First-principles data

| Formula | Symmetry | Case | Theory | Result |
|---|---|---|---|---|
| orthorhombic Co$_{3}$NiCa$_{4}$ | Pmm2 | - | BEEF-vdW | D(E) averaged from about 0.4 eV below to about 0.4 eV above E$_{F}$ 0.956 states/eV per atom; spin polarization around the Fermi energy -45.69 %; maximum spin magnetic moment on a single atom 1.033 Bohr magnetons |
| CrB-type YGe | - | - | HSEsol+SOC | D(E) averaged from about 0.4 eV below to about 0.4 eV above E$_{F}$ 0.389 states/eV per atom |
| Ba2CrWNi2As4 | C222 | 1 + 1 superlattice | TM | D(E) averaged from about 0.4 eV below to about 0.4 eV above E$_{F}$ 0.549 states/eV per atom; spin polarization around the Fermi energy 16.83 %; maximum spin magnetic moment on a single atom 2.918 Bohr magnetons |
| monoclinic Cu$_{6}$PtNiIrCo | Pm | m/n superlattice, m = 1, n = 1 | DFT (PBEsol) | D(E) averaged from about 0.4 eV below to about 0.4 eV above E$_{F}$ 0.753 states/eV per atom; spin polarization around the Fermi energy -21.93 %; maximum spin magnetic moment on a single atom 1.320 Bohr magnetons |
| CuAl2-type Ta2Ni | I4/mcm | - | LAK | D(E) averaged from about 0.4 eV below to about 0.4 eV above E$_{F}$ 0.810 states/eV per atom |
| cubic AlCo$_{2}$Ta | Fm-3m | - | HSE06 hybrid DFT | D(E) averaged from about 0.4 eV below to about 0.4 eV above E$_{F}$ 0.212 states/eV per atom; spin polarization around the Fermi energy 41.14 %; Voigt–Reuss–Hill shear modulus 127.2 GPa; VRH Young's modulus 314.0 GPa; elastic stiffness coefficient c$_{11}$ 321.5 GPa; elastic stiffness coefficient c$_{12}$ 134.5 GPa |
| orthorhombic RuHfGe | Pnma | - | optB86b-vdW | D(E) averaged from about 0.4 eV below to about 0.4 eV above E$_{F}$ 0.443 states/eV per atom |
| tetragonal AlGa$_{3}$Ba | I4mm | - | SCAN | D(E) averaged from about 0.4 eV below to about 0.4 eV above E$_{F}$ 0.281 states/eV per atom |